Task: estimate the PBEsol result for ordered AlAs0.75P0.25 [P-43m].
Answer: Vickers hardness (empirical estimate) 6.152 GPa, longitudinal speed of sound in a polycrystal 6.203 km/s, transverse speed of sound in a polycrystal 3.471 km/s and elastic Debye temperature 408.6 K